Simulation summary

DFT-r2SCAN run on (11-20)-oriented Pt3B surface [P6_322, No. 182] finished: surface energy σ = 1.44 J m-2
DFT-r2SCAN run on Hf4GaC2 [Cmcm], (011) surface finished: surface energy σ = 2.34 J m-2
DFT-r2SCAN run on Sc3Se [Pnma], (001) surface finished: surface energy σ = 1.15 J m-2
DFT-r2SCAN run on (10-1)-oriented Ba3SrAg4 surface [Pm, No. 6] finished: surface energy σ = 0.48 J m-2
DFT-r2SCAN run on (010)-oriented LiCd2InSe4 surface [Cm, No. 8] finished: surface energy σ = 0.36 J m-2
DFT-r2SCAN run on Ba2CuScO4 [P4/mmm], (210) surface finished: surface energy σ = 1.00 J m-2
DFT-r2SCAN run on GdZn [Pm-3m], (100) surface finished: surface energy σ = 1.30 J m-2
DFT-r2SCAN run on (110)-oriented Heusler Rh2MnGe surface [Fm-3m, No. 225] finished: surface energy σ = 1.54 J m-2
DFT-r2SCAN run on Ca3N2 [P-3m1], (0001) surface finished: surface energy σ = 0.36 J m-2
r2SCAN+rVV10 run on (001)-oriented Ba2WO5 surface [Pnma, No. 62] finished: surface energy σ = 0.66 J m-2
DFT-r2SCAN run on (001)-oriented Pr2NdSi2 surface [P4/mbm, No. 127] finished: surface energy σ = 1.13 J m-2
DFT-r2SCAN run on (001)-oriented monoclinic strontium chromate surface, no spin finished: surface energy σ = 0.38 J m-2
DFT-r2SCAN run on (11-20)-oriented LaNi3Cu2 surface [P6/mmm, No. 191], no spin finished: surface energy σ = 1.72 J m-2
DFT-r2SCAN run on (112)-oriented LaAl12 surface [I4/mmm, No. 139] finished: surface energy σ = 0.97 J m-2
DFT-r2SCAN run on (10-10)-oriented γ-molybdenum monocarbide surface finished: surface energy σ = 3.52 J m-2
DFT-r2SCAN run on (10-11)-oriented Nb6Ni6Zn surface [R-3m, No. 166] finished: surface energy σ = 2.52 J m-2